Simulation summary

## a-SiO2 surface at a coverage of 4.1 OH/nm², band of the bend of OH bonded to Si (the 3rd highest in wavenumber of 3 such; one mode per cell) at the reacting site after the step O-H* + Hf(NEtMe)4 → O-Hf(NEtMe)3* + HNEtMe, cell area 1.5 nm²
r²SCAN+rVV10 results
remark: such values missed their lab check in r2SCAN+rVV10; one small patch, and a learned potential made the glass; the product may have lower forms
harmonic wavenumber: 1077 cm-1

## otherwise H-terminated Si(110), gain peak (mostly the Si-H stretch of SiH bonded to three Si) in the infrared difference spectrum (after less before, reacting groups only, field normal to the surface, 20 cm-1 line width) of the step SiH2Cl2(g) → SiHCl2* + H* (at two bonded surface atoms (bare Si and bare Si)), cell area 1.3 nm²
r²SCAN+rVV10 results
remark: the product may have lower forms
harmonic wavenumber: 2165 cm-1

## β-Si3N4(0001) (NH2: 6.0 nm⁻², NH: 6.0 nm⁻²), band of the twist of NH2 bonded to Hf and Si (mixed with the wag of NH2 bonded to Hf and Si; 2 modes per cell) at the reacting site before the step N-HfCl3* + NH3 → N-HfCl2(NH2)* + HCl (earlier: HfCl4 binds at N-H and loses Cl as HCl), cell area 1.5 nm²
rev-vdW-DF2 results
remark: such values missed their lab check in r2SCAN+rVV10
harmonic wavenumber (intensity-weighted mean): 953 cm-1